Within r²SCAN+rVV10//rev-vdW-DF2, the reaction AlHF* → AlH* + F* on Al-terminated D023-ZrAl3(110) (remark: the same calculation in rev-vdW-DF2 missed its lab check) is found to have a forward activation barrier from the adsorbed reactant of 0.50 eV.
Within optB88-vdW//rev-vdW-DF2, the reaction Ru(Me-amd)2(CO)2* → Ru(Me-amd)(CO)2* + Me-amd* on Ru(10-15) precovered with 5.9 NH per nm² (1.69 nm² cell, Me-amd: N,N'-dimethylacetamidinate) (remark: the same calculation in rev-vdW-DF2 missed its lab check on clean surfaces' barriers; the layer rearranges into a higher form than its reference, and a lower one may exist; the search may have missed a lower arrangement of the layer) is found to have a forward activation barrier from the adsorbed reactant of 0.18 eV, a saddle-point energy with respect to the gaseous reactant of -2.66 eV and a difference in gas-referenced transition-state energy between the covered and clean surfaces (covered − clean) of 2.81 eV.
Within RPBE//rev-vdW-DF2, the reaction HCOOH* → HCO* + OH* on Rh(211) precovered with 1.7 (Cp) per nm² (1.78 nm² cell) (remark: the search may have missed a lower arrangement of the layer) is found to have a forward activation barrier from the adsorbed reactant of 0.73 eV and a reverse activation barrier from the separately adsorbed products of 1.29 eV.
Within optB88-vdW//rev-vdW-DF2, CuI* → Cu* + I* on θ-CuAl$_{2}$(001) terminated by Al, C$_{2}$H$_{5}$-precovered at 6.2 per nm² (surface cell area 1.46 nm²) (remark: the same calculation in rev-vdW-DF2 missed its lab check on clean surfaces' barriers; the surface itself rearranges; the layer rearranges into a higher form than its reference, and a lower one may exist; the layer has a lower arrangement that the search missed; the barrier may be too high, as the path starts above the reactants' lowest state; the saddle has no imaginary mode on a rigid slab) is found to have a forward activation barrier from the adsorbed reactant of 0.67 eV.
the reaction MoH2(Cp)* → MoH(Cp)* + H* on Si-terminated Mo5Si3(110) was studied in optB88-vdW//rev-vdW-DF2 (remark: the same calculation in rev-vdW-DF2 missed its lab check), where its forward activation barrier from the adsorbed reactant equals 0.04 eV.
the surface reaction Ir(acac)(CO)$_{2}$* -> Ir(CO)$_{2}$* + acac* on the (211) surface of Ir precovered with 6.6 CH$_{3}$ per nm² (1.82 nm² cell, acac: acetylacetonate) was studied in optB88-vdW//rev-vdW-DF2 (remark: the same calculation in rev-vdW-DF2 missed its lab check on clean surfaces' barriers), where its forward activation barrier from the adsorbed reactant equals 0.16 eV, its saddle-point energy with respect to the gaseous reactant equals -1.30 eV and its difference in gas-referenced transition-state energy between the covered and clean surfaces (covered − clean) equals 2.90 eV.
the reaction Ru(EtCp)2* → Ru(cyclo[C(CHCH3)CHCHCHCH])(EtCp)* + H* on Al-terminated RuAl(100) precovered with 2.5 CH3 per nm² (surface cell area 1.61 nm²) was studied in optB88-vdW//rev-vdW-DF2 (remark: the same calculation in rev-vdW-DF2 missed its lab check on clean surfaces' barriers), where its forward activation barrier from the adsorbed reactant equals 1.39 eV and its difference in gas-referenced transition-state energy between the covered and clean surfaces (covered − clean) equals -0.24 eV.
Within r²SCAN+rVV10//rev-vdW-DF2, the reaction Co(iPr-amd)2* → Co(iPr-amd)* + iPr-amd* on Co/Si-terminated CoSi(100) precovered with 14.1 Si per nm² (1.56 nm² cell, iPr-amd: N,N'-diisopropylacetamidinate) (remark: the same calculation in rev-vdW-DF2 missed its lab check on clean surfaces' barriers; the barrier may be far too high, as the path may not begin at the reactant's lowest pose; the energy of spin polarization is rev-vdW-DF2's; the path may rise further; only an estimate, as no saddle converged; the slab's lower magnetic state isn't used; may be off by tenths of an eV, from the treatment of spin; may be bound too weakly, as this method favours another spin) is found to have a forward activation barrier from the adsorbed reactant of 0.76 eV.
Within optB88-vdW//rev-vdW-DF2, the reaction Al(acac)I* → AlI* + acac* on Al-terminated NiAl(100) (acac: acetylacetonate) (remark: the same calculation in rev-vdW-DF2 missed its lab check) is found to have a forward activation barrier from the adsorbed reactant of 0.98 eV.
Within optB88-vdW//rev-vdW-DF2, the elementary step *SiCl$_{3}$N(C(CH$_{3}$)(NCH(CH$_{3}$)$_{2}$))(CH(CH$_{3}$)$_{2}$) → *SiCl$_{2}$N(C(CH$_{3}$)(NCH(CH$_{3}$)$_{2}$))(CH(CH$_{3}$)$_{2}$) + *Cl on the Co/Si termination of CoSi$_{2}$(110) (remark: the same calculation in rev-vdW-DF2 missed its lab check; a lower, chelated state may have been missed) is found to have a forward activation barrier from the adsorbed reactant of 0.71 eV.
Within RPBE//rev-vdW-DF2, the loss of one F atom from adsorbed MoF$_{6}$ to the Mo(321) surface, leaving MoF$_{5}$* and F*, at an oxygen precoverage of 10.8 atoms per nm² (surface cell area 1.11 nm²) (remark: the layer rearranges into a higher form than its reference, and a lower one may exist; it may split as it lands; further bonds break past the saddle) is found to have a forward activation barrier from the adsorbed reactant of 0.29 eV.
the reaction Cu(hfac)(vtms)* → Cu(CF3C(O)CC(CF3)O)(vtms)* + H* on Al/Cu-terminated η2-CuAl(001) (axes b < c < a) (hfac: hexafluoroacetylacetonate, vtms: vinyltrimethylsilane, SiC5H12) was studied in optB88-vdW//rev-vdW-DF2 (remark: the same calculation in rev-vdW-DF2 missed its lab check; the barrier may be too low, as DFT didn't follow the whole path; a much lower path may exist; it probably has a faster way to split), where its forward activation barrier from the adsorbed reactant equals 2.00 eV and its saddle-point energy with respect to the gaseous reactant equals -2.07 eV.
the surface reaction SiH$_{3}$CH$_{3}$* → SiH$_{2}$CH$_{3}$* + H* on NiSi (111), Ni/Si-terminated, carrying 1.9 Cp per nm² beforehand (surface cell area 1.54 nm²) was studied in RPBE//rev-vdW-DF2 (remark: an adsorbed state may be short-lived), where its forward activation barrier from the adsorbed reactant equals 0.34 eV.
the SiHCl$_{2}$–Cl bond-breaking step SiHCl$_{3}$* → SiHCl$_{2}$* + Cl* on Si-terminated t-MoSi$_{2}$(112) with 8.1 CO nm⁻² preadsorbed (surface cell area 1.24 nm²) was studied in optB88-vdW//rev-vdW-DF2 (remark: the same calculation in rev-vdW-DF2 missed its lab check on clean surfaces' barriers; the surface itself rearranges; the layer rearranges into a lower form than its reference; an adsorbed state may be short-lived; the layer has a lower arrangement that the search missed; the barrier may be too high, as the path starts above the reactants' lowest state; counts from the reactant's rearranged layer; the top may be too high, as its layer is in a higher form than the reactant's; may include a further rebuilding of the surface; a lower path, on which other bonds change too, may exist), where its forward activation barrier from the adsorbed reactant equals 1.52 eV.
Within RPBE//rev-vdW-DF2, *CH$_{3}$N(CH$_{2}$)CH$_{2}$CH$_{2}$N(CH$_{3}$)CH$_{3}$ → *CH$_{3}$N(CH)CH$_{2}$CH$_{2}$N(CH$_{3}$)CH$_{3}$ + *H on Ni$_{2}$Al$_{3}$(10$\bar{1}$1) (Al-terminated) (remark: the barrier may be too low, as DFT didn't follow the whole path) is found to have a forward activation barrier from the adsorbed reactant of 0.99 eV.
CHCHCHCHCCH* dissociation into CHCHCHCH* and CHC* on the Hf/N-terminated HfN(100) surface was studied in r²SCAN+rVV10//rev-vdW-DF2 (remark: the same calculation in rev-vdW-DF2 missed its lab check; a much lower path may exist), where its forward activation barrier from the adsorbed reactant equals 1.24 eV.
Within optB88-vdW//rev-vdW-DF2, the reaction SiH3CH3* → CH3* + SiH3* on Si-terminated tetragonal WSi2(112) precovered with 4.8 CH3 per nm² (1.24 nm² cell) (remark: the same calculation in rev-vdW-DF2 missed its lab check on clean surfaces' barriers; the surface itself rearranges; the layer rearranges into a higher form than its reference, and a lower one may exist; DFT didn't follow the whole path; further bonds break past the saddle) is found to have a forward activation barrier from the adsorbed reactant of 1.97 eV, a reverse activation barrier from the separately adsorbed products of 1.15 eV, a saddle-point energy with respect to the gaseous reactant of 1.66 eV and a difference in gas-referenced transition-state energy between the covered and clean surfaces (covered − clean) of 0.71 eV.